Simulation summary

We ran M06-SX on indium tantalate (Cmcm, no. 63) (-0.8% biaxial strain in the (001) plane) and found that its calculated band gap is 5.12 eV.
We ran TM on Sn2Ag3Sb (P4/mmm, no. 123) and found that its calculated band gap is 0.00 eV.
When Sr3GeO5 (P-43m, no. 215) is calculated with RS-DDH, the calculated band gap is 4.85 eV.
When MoNb2S2Se4 (P3m1, no. 156) is calculated with HSE06+D3(BJ), the calculated band gap is 0.00 eV.
When Bi6S2Te7 (C2/m, no. 12) (-1.5% biaxial strain in the (100) plane) is calculated with DFT-LDA, the calculated band gap is 0.32 eV.
We ran DFT-LDA on Mo6NbTa5 (Immm, no. 71) and found that its calculated band gap is 0.00 eV.
We ran r²SCAN0 on BaCuPTe4 (I-4) and found that its calculated band gap is 1.65 eV.
We ran DFT (r2SCAN) on RhHfLiGe (F-43m, no. 216) and found that its calculated band gap is 1.71 eV.
When Ga3Au4Sb3 (P3m1, no. 156) is calculated with WC, the calculated band gap is 0.00 eV.
Experimentally, unstrained CdSe (sphalerite, F-43m) has a band gap of 1.7 eV (300 K, direct). When zinc-blende cadmium selenide (+2.25% uniaxial strain along [111], other dimensions held) is calculated with DFT (r2SCAN), the calculated band gap is 0.94 eV.
When PtPdSe4 (Pca2_1, no. 29) is calculated with r²SCAN-L, the calculated band gap is 0.00 eV.
When Al5IrCoTa (P2, no. 3) (Pmm2 order) is calculated with hybrid DFT (HSE06), the calculated band gap is 0.00 eV.